First-principles data

We ran BEEF-vdW + harmonic transition-state theory on rescaled rev-vdW-DF2 geometries and vibrations on inward diffusion of H at the ferromagnetic Ni(111) surface (surface-to-subsurface absorption (depth ≤2.15 Å) of the weakest-bound H from a 14.7 nm⁻² layer (7 per cell), most stable site to most stable site, other adatoms kept on the surface, no tunneling correction) (remark: not checked against measurements; the saddle leads to a state with another adatom moved) and found that its log10 of the rate constant in s⁻¹ (200 °C) is 5.8, its log10 of the rate constant in s⁻¹ (300 °C) is 7.1 and its log10 of the rate constant in s⁻¹ (400 °C) is 8.0.
When inward nitrogen diffusion at ScSi(010) (Sc-terminated) (axes c < a < b, the most weakly bound atom of an adsorbed layer of 10.3 N atoms/nm² (6 per cell), with the others left on the surface, from its most stable site up to 2.15 Å deep to that 2.15 to 4.3 Å deep) is calculated with RPBE + harmonic transition-state theory on rescaled rev-vdW-DF2 geometries and vibrations (remark: not checked against measurements), the log10 of the rate constant in s⁻¹ (200 °C) is -0.6, the log10 of the rate constant in s⁻¹ (300 °C) is 1.8 and the log10 of the rate constant in s⁻¹ (400 °C) is 3.4.
We ran BEEF-vdW + harmonic transition-state theory on rescaled rev-vdW-DF2 geometries and vibrations on near-surface N migration away from the bulk at stepped Ru(10-15) (adsorbed nitrogen at 9.9 atoms per nm² (10 per cell), only the most loosely bound atom below the surface, moving from its most favorable site between 2.15 and 4.3 Å deep to the most favorable one at most 2.15 Å deep) (remark: not checked against measurements) and found that its log10 of the rate constant in s⁻¹ (200 °C) is 2.8, its log10 of the rate constant in s⁻¹ (300 °C) is 4.5 and its log10 of the rate constant in s⁻¹ (400 °C) is 5.8.
When inward diffusion of O at the Si-terminated C49-TiSi2(021) surface (axes a < c < b, the most weakly bound atom of an adsorbed layer of 9.8 O atoms/nm² (8 per cell), with the others left on the surface, from its most stable site up to 2.37 Å deep to that 2.37 to 4.73 Å deep) is calculated with rev-vdW-DF2 + harmonic transition-state theory (remark: not checked against measurements; the real surface would probably be partly covered by its own adatoms; the layer reconstructs the surface, and other reconstructions may be lower; a whole plane shifted sideways, so it may depend on the slab's size; metastable, as a structure with another adatom moved lies over 1 eV lower), the log10 of the rate constant in s⁻¹ (200 °C) is -4.3, the log10 of the rate constant in s⁻¹ (300 °C) is -1.2 and the log10 of the rate constant in s⁻¹ (400 °C) is 0.9.